First-principles data

(11-20)-oriented rhombohedral Sn5STe4 surface (R-3m, #166), 6.6 Å film
functional: LDA
E_vac − E_VBM: 4.6 eV

(11-20)-oriented rhombohedral IrRh2Pt surface (R-3m, #166), 6.8 Å film
functional: PBEsol
workfunction: 4.9 eV

monoclinic AgPbBr3 (Pm, #6), neutral Pb vacancy defect (v_Pb), 35-atom cell
functional: LC-ωPBE
remark: doubtful: the moment doesn't fit the electron count, so bands are partly filled on this k-mesh
calculated width of the largest electronic gap close to EF: 3.868 eV
calculated energy gap between occupied and unoccupied states: 0.000 eV
cell spin magnetic moment: 1 Bohr magnetons
maximum site-projected spin moment: 0.321 Bohr magnetons

orthorhombic Li3BrI2 (Imm2, #44), Te dopant on an I site (Te_I), 1 in 18
functional: r2SCAN
calculated width of the largest electronic gap close to EF: 3.269 eV
calculated energy gap between occupied and unoccupied states: 0.867 eV